Simulation summary

[r2SCANh] lithium magnesium manganese nitride (Li17Mg5Mn4N16) (space group P1): formation energy per atom = -0.63 eV atom⁻¹
[r2SCAN] Dy2PdGeO6 (space group P-1): formation energy per atom = -2.63 eV atom⁻¹
[r2SCAN] Zn3GaN3 (space group Pmn21): formation energy per atom = -0.16 eV atom⁻¹
[r2SCAN+U] nickel indium oxide (NiInO3) (space group Ibca): formation energy per atom = -1.36 eV atom⁻¹
[r2SCAN+rVV10] LaRuF7 (space group P-1): formation energy per atom = -3.10 eV atom⁻¹
[r2SCAN] TaMn intermetallic (space group P4/nmm): formation energy per atom = 0.03 eV atom⁻¹
[r2SCAN] iron hydride (Fe6H) (space group P4/nmm): formation energy per atom = 0.02 eV atom⁻¹
[r2SCAN] scandium rhodium boride (ScRhB) (space group P2/m): formation energy per atom = -0.85 eV atom⁻¹